SevenNet-0 (machine-learned potential) predicts that the gallium carbide Ga4C3 in R-3m (fixed Al4C3 cell) has a shear modulus (Hill average) of 59.07 GPa, a Young's modulus (Hill average) of 158.6 GPa, an elastic constant C11 of 288.0 GPa, an elastic constant C12 of 168.4 GPa, an elastic constant C13 of 94.39 GPa and an elastic constant C33 of 242.3 GPa. PBEsol gives In2GaPBi2 in I-4m2 (on the lattice of In2GaPSb2) a shear modulus (Hill average) of 18.89 GPa, a Young's modulus (Hill average) of 51.34 GPa, an elastic constant C11 of 88.31 GPa, an elastic constant C12 of 42.99 GPa, an elastic constant C13 of 51.69 GPa and an elastic constant C33 of 77.77 GPa. MACE-MPA-0 (machine-learned potential) gives ZrTi2Pt in Ama2 a shear modulus (Hill average) of 45.03 GPa, a Young's modulus (Hill average) of 123.6 GPa, a Poisson's ratio (Hill average) of 0.372, a longitudinal speed of sound in a polycrystal of 4.943 km/s, a transverse speed of sound in a polycrystal of 2.230 km/s and an elastic Debye temperature of 288.3 K. PET-OMAD-S (machine-learned potential) predicts that PbS3Se2Zn4 in C2/m has a shear modulus (Hill average) of 28.68 GPa, a Young's modulus (Hill average) of 73.44 GPa, a Poisson's ratio (Hill average) of 0.280, a longitudinal speed of sound in a polycrystal of 3.867 km/s, a transverse speed of sound in a polycrystal of 2.137 km/s and an elastic Debye temperature of 265.1 K. MACE-MPA-0 (machine-learned potential) predicts that the hafnium tantalum phosphide HfTa6P4 in P-6m2 (remark: doubtful: the cell is unstable against strain in DFT) has a shear modulus (Hill average) of 80.74 GPa, a Young's modulus (Hill average) of 216.1 GPa, an elastic constant C11 of 314.7 GPa, an elastic constant C12 of 188.1 GPa, an elastic constant C13 of 161.9 GPa and an elastic constant C33 of 347.5 GPa. PET-OMat-S (machine-learned potential) predicts that Cr5Re2 intermetallic in I4/mmm has a shear modulus (Hill average) of 110.9 GPa, a Young's modulus (Hill average) of 290.3 GPa, an elastic constant C11 of 411.8 GPa, an elastic constant C12 of 135.9 GPa, an elastic constant C13 of 197.9 GPa and an elastic constant C33 of 404.5 GPa. MACE-MPA-0 (machine-learned potential) predicts that Mn6FeCo5 intermetallic in Immm has a shear modulus (Hill average) of 98.86 GPa, a Young's modulus (Hill average) of 248.3 GPa, a Poisson's ratio (Hill average) of 0.256, a longitudinal speed of sound in a polycrystal of 6.150 km/s, a transverse speed of sound in a polycrystal of 3.523 km/s and an elastic Debye temperature of 511.6 K. PET-OMat-S (machine-learned potential) gives NbRh6Ga intermetallic in P4/mmm a shear modulus (Hill average) of 98.74 GPa, a Young's modulus (Hill average) of 258.2 GPa, an elastic constant C11 of 379.8 GPa, an elastic constant C12 of 109.6 GPa, an elastic constant C13 of 182.2 GPa and an elastic constant C33 of 306.4 GPa. PET-OMat-S (machine-learned potential) gives MnFe5Ga4 intermetallic in P4/mmm a shear modulus (Hill average) of 60.97 GPa, a Young's modulus (Hill average) of 163.3 GPa, an elastic constant C11 of 204.3 GPa, an elastic constant C12 of 157.4 GPa, an elastic constant C13 of 150.8 GPa and an elastic constant C33 of 198.0 GPa. r2SCAN predicts that the sodium magnesium aluminum selenide NaMg2AlSe4 in I-42m has a shear modulus (Hill average) of 14.01 GPa, a Young's modulus (Hill average) of 37.90 GPa, an elastic constant C11 of 67.53 GPa, an elastic constant C12 of 35.28 GPa and an elastic constant C13 of 39.27 GPa. PET-OMat-S (machine-learned potential) gives the titanium tantalum ruthenium silicide TiTaRu2Si4 in P4mm a shear modulus (Hill average) of 85.70 GPa, a Young's modulus (Hill average) of 212.3 GPa, an elastic constant C11 of 212.3 GPa, an elastic constant C12 of 80.00 GPa, an elastic constant C13 of 95.82 GPa and an elastic constant C33 of 260.8 GPa. PBEsol gives CdClCs2I3 in Immm a shear modulus (Hill average) of 4.62 GPa, a Young's modulus (Hill average) of 12.55 GPa, a Poisson's ratio (Hill average) of 0.358, a longitudinal speed of sound in a polycrystal of 2.163 km/s and a transverse speed of sound in a polycrystal of 1.017 km/s. MACE-MPA-0 (machine-learned potential) predicts that cubic perovskite Cl3CsSn has a shear modulus (Hill average) of 11.16 GPa, a Young's modulus (Hill average) of 28.65 GPa, an elastic constant C11 of 48.30 GPa, an elastic constant C12 of 8.89 GPa, an elastic constant C44 of 7.48 GPa and a Poisson's ratio (Hill average) of 0.283. PET-MAD-S 1.6 (machine-learned potential) predicts that Ca2Au6In intermetallic in Fm-3m has a shear modulus (Hill average) of 8.55 GPa, a Young's modulus (Hill average) of 24.77 GPa, an elastic constant C11 of 122.9 GPa, an elastic constant C12 of 58.22 GPa, an elastic constant C44 of 1.89 GPa and a Poisson's ratio (Hill average) of 0.448. MACE-MPA-0 (machine-learned potential) predicts that In2Al2P3Sb in R3m has a shear modulus (Hill average) of 26.43 GPa, a Young's modulus (Hill average) of 70.45 GPa, an elastic constant C11 of 110.4 GPa, an elastic constant C12 of 52.09 GPa, an elastic constant C13 of 46.74 GPa and an elastic constant C33 of 119.3 GPa. MACE-MPA-0 (machine-learned potential) gives the thorium rhodium arsenide ThRhAs in F-43m (fixed ThRhSb cell) a shear modulus (Hill average) of 12.24 GPa, a Young's modulus (Hill average) of 34.09 GPa, an elastic constant C11 of 68.39 GPa, an elastic constant C12 of 45.35 GPa, an elastic constant C44 of 12.74 GPa and a Poisson's ratio (Hill average) of 0.393. MACE-MPA-0 (machine-learned potential) gives GdPdGa intermetallic in P-62m a shear modulus (Hill average) of 29.85 GPa, a Young's modulus (Hill average) of 80.08 GPa, an elastic constant C11 of 120.2 GPa, an elastic constant C12 of 58.67 GPa, an elastic constant C13 of 75.38 GPa and an elastic constant C33 of 98.92 GPa. MACE-MPA-0 (machine-learned potential) predicts that Lu2MgO6Si in R-3 has a shear modulus (Hill average) of 69.66 GPa, a Young's modulus (Hill average) of 172.8 GPa, an elastic constant C11 of 271.8 GPa, an elastic constant C12 of 88.97 GPa, an elastic constant C13 of 15.64 GPa and an elastic constant C33 of 229.9 GPa. PET-OMat-S (machine-learned potential) gives W2RuCu in P4/mmm a shear modulus (Hill average) of 100.2 GPa, a Young's modulus (Hill average) of 263.9 GPa, an elastic constant C11 of 305.8 GPa, an elastic constant C12 of 233.8 GPa, an elastic constant C13 of 184.2 GPa and an elastic constant C33 of 349.5 GPa. PET-OMat-S (machine-learned potential) gives the indium copper antimonide InCu2Sb in P21/m a shear modulus (Hill average) of 23.17 GPa, a Young's modulus (Hill average) of 61.78 GPa, a Poisson's ratio (Hill average) of 0.333, a longitudinal speed of sound in a polycrystal of 3.400 km/s, a transverse speed of sound in a polycrystal of 1.700 km/s and an elastic Debye temperature of 213.4 K. PET-MAD-S 1.6 (machine-learned potential) gives BaSiF in R-3m a shear modulus (Hill average) of 25.27 GPa, a Young's modulus (Hill average) of 65.59 GPa, a Poisson's ratio (Hill average) of 0.298, a longitudinal speed of sound in a polycrystal of 4.436 km/s, a transverse speed of sound in a polycrystal of 2.379 km/s and an elastic Debye temperature of 278.7 K. PBEsol gives AsLuO3 in R3m a shear modulus (Hill average) of 24.47 GPa, a Young's modulus (Hill average) of 66.59 GPa, an elastic constant C11 of 157.7 GPa, an elastic constant C12 of 99.66 GPa and an elastic constant C13 of 53.55 GPa. MACE-MPA-0 (machine-learned potential) predicts that Ba2GeO4 in Ama2 has a shear modulus (Hill average) of 26.82 GPa, a Young's modulus (Hill average) of 70.21 GPa, a Poisson's ratio (Hill average) of 0.309, a longitudinal speed of sound in a polycrystal of 4.316 km/s, a transverse speed of sound in a polycrystal of 2.270 km/s and an elastic Debye temperature of 284.5 K. EAM (force field) predicts that MoNi7 intermetallic in Fm-3m has a shear modulus (Hill average) of 69.88 GPa, a Young's modulus (Hill average) of 183.9 GPa, an elastic constant C11 of 205.8 GPa, an elastic constant C12 of 147.2 GPa, an elastic constant C44 of 123.3 GPa and a Poisson's ratio (Hill average) of 0.316.